Calculated properties

Os(0001) on a SiO2(0001) (quartz structure) substrate by r2SCAN+rVV10 (remark: this method failed a lab check: a work of adhesion's change between two substrates) → work of separation W_sep 0.34 J/m2, effective work of adhesion min(W_sep, 2γ_metal) 0.34 J/m2, equilibrium wetting angle θeq 155 degrees
largely disordered BeTa on amorphous HfO2 with 2 O/nm² between them by DFT-r2SCAN (remark: a learned potential made the glass; this method failed its lab check) → metal gate effective work function 3.853 eV
WSi2(101) (I4/mmm) on top of MgCu2(111) (Fd-3m) by r2SCAN+rVV10 → work of separation W_sep 3.23 J/m2, shortest interatomic distance across the interface 2.19 Å, Φ(WSi2) − Φ(MgCu2) 0.67 eV
largely disordered LuY on a HfO2 substrate by r2SCAN with HSE06 band edges (remark: a learned potential made the glass; doubtful) → p-type Schottky barrier height 4.573 eV
interfacial As-site Se in the Al0.5Ga0.5As/GaAs(001) heterostructure, 1.56×10¹⁴ cm⁻² by DFT-r2SCAN → interface segregation energy with respect to a bulk-like site in GaAs -0.07 eV, interface segregation energy with respect to a bulk-like site in Al0.5Ga0.5As 0.02 eV, partition energy in Al0.5Ga0.5As relative to GaAs -0.09 eV
crystalline VC on amorphous Al2O3 by DFT-r2SCAN (remark: a learned potential made the glass; this method failed its lab check) → metal gate effective work function 4.810 eV
ScRu/6H-SiC(0001) by r2SCAN with HSE06 band edges (remark: this method failed its lab check) → n-type Schottky barrier height 0.93 eV, p-type Schottky barrier height 1.98 eV
Ba0.5Sr0.5Hf0.5Ti0.5O3/NaTaO3 heterojunction, pseudomorphic on AgNbO3(001) by a dielectric-dependent hybrid + spin-orbit coupling (remark: this method failed a lab check: barrier for electrons) → CBO (NaTaO3 relative to Ba0.5Sr0.5Hf0.5Ti0.5O3) -0.318 eV